DFT results

GGA-PBEsol gives the band of the symmetric C-H stretch of CH3 bonded to Si (3 modes per cell) at the reacting site after the step O-H* + SiMe3(NMe2) → O-SiMe3* + HNMe2 on hydroxylated α-cristobalite SiO₂(101) (single silanols, 4.9 OH/nm²) (cell covering 1.6 square nanometres) (remark: not checked against measurements; the product may have lower forms) an IIR per cell (E ⊥ surface) of 1.1 km/mol.

rev-vdW-DF2 predicts that CH₂OH on CO/Ir(111) at a precoverage of 3.9 CO/nm² (1.03 nm² of surface per periodic cell) has an adsorbate net charge from Bader charge analysis of -0.07 e, an adsorption-induced work function shift Δφ of -0.40 eV and a highest harmonic vibrational frequency of the adsorbate of 3560 cm-1.

HSE predicts that C on O's site with added H near the interface of amorphous Al2O3 on β-Ga2O3(-201) (0.8 Å into β-Ga₂O₃ from interface 1) (remark: one site in one model; a metastable level; the passivant doesn't stay bonded at the defect; the defect moves or rebonds away from this site; includes a wider rearrangement of the stack; an unsure charge correction; this method missed its lab check) has a (+6/+5) defect level above EV of β-Ga₂O₃ of 1.10 eV.

HSE06 on r²SCAN geometries predicts that an O atom (bonded to 1 In and 2 Ga; 2.63 Å from the defect) at an O vacancy holding one H (charge +1; as H on metal; the missing O was bonded to 3 In and 1 Ga; nearest metals Ga at 1.9 Å, In at 2.3 Å, In at 2.6 Å, In at 2.7 Å and Ga at 3.6 Å) in amorphous indium-gallium oxide (1:1 In:Ga) (remark: such values missed their lab check; a learned potential made the glass) has a nuclear quadrupole coupling constant C_Q of ¹⁷O of 4.65 MHz.

harmonic transition-state theory on optB88-vdW//rev-vdW-DF2 predicts that the reaction SiBr3Cl* → SiBr3* + Cl* on Si-terminated hexagonal MoSi2(10-11) (remark: the same calculation in rev-vdW-DF2 missed its lab check on barriers; the surface itself rearranges) has a log10 of the forward rate constant in s⁻¹ at 200 °C of 4.1, a log10 of the forward rate constant in s⁻¹ at 300 °C of 5.6, a log10 of the forward rate constant in s⁻¹ at 400 °C of 6.7, a base-10 logarithm of the per-site reverse rate constant in s⁻¹ at 300 °C and unit coverages of -1.9 and a log10 of the reactive sticking coefficient at 300 °C of -6.1.

r²SCAN ΔSCF gives an O atom (neighbours Zn at 1.98 Å (which has 4 O), In at 2.22 Å (5 O), In at 2.27 Å (6 O), In at 2.29 Å (5 O); 2.83 Å from the defect) at interstitial H (charge -1; as H on metal; nearest metals In at 1.7 Å, In at 2.5 Å, In at 3.1 Å, In at 3.3 Å and In at 3.4 Å) in amorphous In-Zn oxide (In:Zn = 5:1) (remark: not checked against measurements; a learned potential made the glass; usually not the lowest form at this charge; includes a lasting rearrangement of the glass; without the cell's charged background, about 0.2 eV higher per unit of positive charge) an O 1s core-level binding energy shift relative to the O average in the defect-free film of -0.01 eV.

r²SCAN ΔSCF on HSE06 geometries gives a Ge atom (bonded to 1 Si at 2.43 Å and 2 Ge at 2.46 to 2.61 Å; 2.0 Å from the defect's centre; 4.9 Å into the Si0.5Ge0.5 from the interface) at a Si vacancy (charge -1; spin moment 1 μB; 3.5 Å into the Si0.5Ge0.5 from the interface) in a stack of pseudomorphic Si₀.₅Ge₀.₅/Si(001) (remark: atoms' shifts narrowly missed their lab check; one small model of the interface; the mean of any spin-split line; includes a move of the unpaired electrons, which photoemission may not show) a ΔEB(Ge 2p) with respect to the mean EB inside the Si₀.₅Ge₀.₅ without the defect of -0.36 eV.

r²SCAN predicts that an O atom (bonded to 2 In and 2 Zn; 2.57 Å from the defect) at interstitial H (charge -1; as H on metal; nearest metals Zn at 1.7 Å, Zn at 1.7 Å, Zn at 2.5 Å, Zn at 2.7 Å and In at 3.0 Å) in amorphous oxide with a metal composition of In:Ga:Zn = 2:1:3 (remark: not checked against measurements; a learned potential made the glass; usually not the lowest form at this charge; includes a lasting rearrangement of the glass; without the cell's charged background, about 0.2 eV higher per unit of positive charge; with the core hole its sign may differ) has an initial-state contribution to the O 1s binding energy shift from the average over O atoms in the defect-free film of -0.07 eV and an initial-state O 1s core-level binding energy shift relative to the same atom in the defect-free structure of -0.06 eV.

RPBE//r²SCAN+rVV10 gives the etch step (*N)2(*NH)SiF + HF(g) + HF(g) → (*N)2SiF2 + *NH2 + HF(g) (HF breaking the Si-N back bond (to *NH), with a second HF as the proton's relay) on amorphous Si3N4 with 4.3 NH2 and 4.3 NH per nm² (at the Si that starts bonded to F at 1.61, N at 1.70, N at 1.78 and N at 1.82 Å, whose 1.70 Å bond breaks, 1.16 nm² cell) (remark: not checked against measurements; one patch of a glass that a learned potential made; one site of one small amorphous model; other bonds change too; the surface is metastable, as it has a lower form) an energy of the separated products relative to the separated reactants for the best site found of 1.63 eV.

ωB97M-V/SMD//B3LYP-D4 with 12 explicit outer waters gives the aqueous equilibrium [Pd(CH3N5)(OH)(H2O)2]⁺ + CH2N5⁻ ⇌ [Pd(CH2N5)(CH3N5)(OH)(H2O)] + H2O (ligand, in any protonation state: 5-aminotetrazolate) (remark: this method missed its lab check; the method's mean absolute error on like measurements is 2.5 log units) a log10 K_assoc at T = 25 °C of 8.3 and a ΔrG° at 25 °C of -47.5 kJ mol⁻¹.

r²SCAN+rVV10 predicts that the reaction F* + H* → HF(g) (recombinative desorption) at an adatom and the nearest rest atom (Si-F and Si-H) on Si(111)-2×2 adatom surface, otherwise clean (cell cross-section 1.54 nm² parallel to the surface) (remark: this method missed its lab check on barriers) has a forward activation energy of 2.84 eV, an Ea,rev (from adsorbed products) of 0.27 eV and an overall activation energy, largest rise from any state to a later one, with desorption included of 2.97 eV.

HSE06 on r²SCAN geometries predicts that a Ga atom (neighbours O at 1.84, 1.85 and 1.85 Å; nearest metal Ga at 3.06 Å; 1.69 Å from the defect) with the most spin in its sphere at an O vacancy with one H 4.3 Å away (charge 0; as H on metal; the missing O was bonded to 3 Ga; the metals nearest to the vacant site are Ga at 1.7 Å, Zn at 2.0 Å, In at 2.1 Å, Ga at 3.1 Å and Zn at 3.4 Å) in amorphous oxide with a metal composition of In:Ga:Zn = 1:4:1 (remark: a learned potential made the glass; this form is never the stable one in HSE06) has a spin-up minus spin-down s-electron count in the atomic PAW sphere of 0.094 electrons, an atomic p spin population (PAW sphere) of 0.108 electrons and a d spin density integrated over the atom's PAW sphere of 0.009 electrons.

HSE predicts that C on N's site next to N on O's site in Si2N2O (space group Cmc21) (charge -1, spin 1/2, about C1 symmetry, nucleus: Si with 1 O at 1.63 Å, 2 N at 1.73 Å and 1 C at 1.79 Å, 1.79 Å from the atom with the most spin) (remark: the isotropic part lacks core polarization) has a ²⁹Si isotropic hf coupling (Axx + Ayy + Azz)/3 of 34.6 MHz and a b(²⁹Si) (A∥ = a + 2b) of -1.63 MHz.

r²SCAN+rVV10//rev-vdW-DF2 gives the surface reaction CH₃CH(CH₃)OH(ads) → CH₃CH(CH₂)OH(ads) + H(ads) on Cp-covered Ru(0001) (1.9 Cp nm⁻²) (1.59 nm² of surface per periodic cell) (remark: the same calculation in rev-vdW-DF2 missed its lab check on clean surfaces' barriers; the clean surface's cell may differ in width) a ΔΔE_TS (covered − clean, each vs. gas phase) of 0.32 eV.

r²SCAN+rVV10//rev-vdW-DF2 predicts that the dissociation of adsorbed SiH₂I₂ into adsorbed SiHI₂ and H on CH₂CHCH₂-precovered Co/Si-terminated CoSi(100) (3.4 CH₂CHCH₂/nm²) (1.17 nm² of surface per periodic cell) (remark: the same calculation in rev-vdW-DF2 missed its lab check on clean surfaces' barriers; the layer rearranges into a higher form than its reference, and a lower one may exist; it may split as it lands; the slab's lower magnetic state isn't used) has an intrinsic activation energy of the surface step, from the adsorbed reactant of 0.09 eV.

GGA-PBEsol gives the band of the bend of OH bonded to Mo and Si (the lower in wavenumber of 2 such; one mode per cell) at the reacting site after the step O-H* + MoO2Cl2 → O-MoO2Cl* + HCl on 4H-SiC(0001) with 1 ML of OH atop the surface Si atoms (cell covering 1.0 square nanometres) (remark: not checked against measurements; an idealized termination; the product may have lower forms) an IIR per cell (E ⊥ surface) of 23 km/mol.